Calculated properties

rhombohedral Al8Cu9Y2 (space group R-3m)
functional: GGA-PBE
formation energy: -0.4 eV/atom

rhombohedral Co3Cu3O8 (space group R-3m)
functional: r2SCAN+U
density: 5.95 g/cm³
energy above competing phases: 18 meV/atom
states at Fermi level: 0.04 per eV per atom

PrMo2Si2C (space group P4/mmm)
functional: r²SCAN
density: 6.86 g/cm³
states at Fermi level: 0.461 per eV per atom

orthorhombic AuCsSb (space group Cmcm)
functional: HSEsol
volume: 38 Å³/atom

tetragonal MnLi4Cl5 (space group P4/nmm)
functional: r2SCAN+U+rVV10
volume: 17 Å³/atom

monoclinic MoLa2Sr2O8 (space group C2/m)
functional: r²SCAN
density: 5.58 g/cm³
energy above competing phases: 166 meV/atom
cohesive energy: 6.06 eV/atom

monoclinic FeNaK3Cl6 (space group P2_1/m)
functional: r2SCAN+U
remark: the magnetic order is undecided
largest atomic moment: 3.57 μB
magnetisation: 0.10 T

Cs2Si2S5 (space group I-42m)
functional: HSEsol
volume: 31 Å³/atom

ScMnBi2 (space group P-3m1)
functional: r²SCAN
formation energy: -0.4 eV/atom

galenobismutite (Bi2PbS4)
functional: r2SCAN+rVV10
density: 7.15 g/cm³
energy above competing phases: -3 meV/atom
cohesive energy: 3.45 eV/atom
experiment: density 7.04 g/cm³ (galenabismuthite, 298 K, specific gravity)

hexagonal Tl2Pt3Na (space group P6_3/mmc)
functional: r2SCAN+rVV10
net magnetic moment: 0.0 μB/atom

orthorhombic RbAgC3N3 (space group C222)
functional: r²SCAN
density: 1.54 g/cm³
energy above competing phases: 500 meV/atom
cohesive energy: 4.79 eV/atom

tetragonal Mn2BaSi2 (space group I4/mmm)
functional: r2SCAN+rVV10
largest atomic moment: 3.80 μB
magnetisation: 0.00 T
size of the spin polarisation at Fermi level: 0.0 %
lead of parallel spins over the best other order: -176.2 meV per magnetic atom

orthorhombic NiPr2O3F2 (space group Cccm)
functional: r2SCAN+U
volume: 13 Å³/atom

hexagonal CdEuSi (space group P-62m)
functional: r²SCAN
formation energy: -0.5 eV/atom

rhombohedral AgFeNa3H6 (space group R-3m)
functional: r²SCAN
volume: 12 Å³/atom